Calculated properties

Cr3Si-type HgTi3 by r²SCAN → formation enthalpy -0.14 eV atom⁻¹
orthorhombic PbCdSSe [Pmm2] by GGA-PBEsol → formation enthalpy -0.41 eV atom⁻¹
trigonal PtTiS4 [P3m1] by GGA-PBE (remark: doubtful: it includes the strain energy of another functional's geometry) → formation enthalpy -0.79 eV atom⁻¹
monoclinic Fe3TiMg2O8 [C2/c] by PBE+U → formation enthalpy -2.46 eV atom⁻¹
trigonal Zn2SrSb2 [P-3m1] by RPBE (remark: doubtful: it includes the strain energy of another functional's geometry) → formation enthalpy -0.48 eV atom⁻¹
tetragonal Al2CuRu [P4/mmm] by GGA-PBE → formation enthalpy -0.51 eV atom⁻¹
tetragonal HfCrCN [P4/mmm] by LAK (remark: doubtful: it includes the strain energy of another functional's geometry) → formation enthalpy -0.83 eV atom⁻¹
GeSSe, sheet by LDA → formation enthalpy -0.20 eV atom⁻¹
orthorhombic SnZrPbBaO6 [Pmmm] by GGA-PBEsol → formation enthalpy -2.44 eV atom⁻¹
cubic TiMg7 [Fm-3m] by r²SCAN+rVV10 (remark: doubtful: it includes the strain energy of another functional's geometry) → formation enthalpy 0.08 eV atom⁻¹
In3PAsSb [Cm] by GGA-PBEsol → formation enthalpy -0.14 eV atom⁻¹
LiCu2Zn [P4/mmm] by GGA-PBE → formation enthalpy -0.11 eV atom⁻¹
cubic PtKCsF6 [F-43m] by GGA-PBEsol → formation enthalpy -2.16 eV atom⁻¹
ScGaSi2O7 [C2] by GGA-PBEsol → formation enthalpy -2.84 eV atom⁻¹
hexagonal CrRuCN [P6_3mc] by r²SCAN → formation enthalpy 0.19 eV atom⁻¹
monoclinic AgAuNiPd [Cm] by LDA (remark: doubtful: it includes the strain energy of another functional's geometry) → formation enthalpy 0.11 eV atom⁻¹
rhombohedral CoMgO2 [R-3m] by GGA-PBE → formation enthalpy -1.66 eV atom⁻¹
monoclinic ZnHgTe2 [C2/m] by PBEsol+D3(BJ) → formation enthalpy -0.02 eV atom⁻¹
tetragonal WNbO4 [I-4m2] by MS2 → formation enthalpy -2.15 eV atom⁻¹
Al3PAsSb [Imm2] by PET-MAD-S 1.6 (machine-learned potential) → formation enthalpy -0.49 eV atom⁻¹
cubic Ba4Sb3 [I-43d] by GGA-PBEsol → formation enthalpy -1.02 eV atom⁻¹
tetragonal GeSi5N8 [I-4] by LDA (remark: doubtful: it includes the strain energy of another functional's geometry) → formation enthalpy -1.15 eV atom⁻¹
cubic zirconium silicate [F-43m] by GGA-PBEsol (remark: doubtful: it includes the strain energy of another functional's geometry) → formation enthalpy -3.00 eV atom⁻¹ [experiment: ZrSiO4 (zircon, I41/amd): formation enthalpy -3.5161 eV/atom (298 K, drop solution calorimetry)]
Pb2SbI [P3m1] by PET-OMat-S (machine-learned potential) → formation enthalpy -0.27 eV atom⁻¹